Computed values

[DFT (PBE)] SC16 aluminum arsenide, neutral arsenic vacancy (VAs), Al-rich limit, 32-atom supercell (remark: doubtful: it includes the strain energy of another functional's geometry): E_form = 2.0 eV
[DFT (PBE)] Ti2ZrHfN4 (11-20) surface [No. 166], film 4.7 angstroms in thickness: work function = 3.3 eV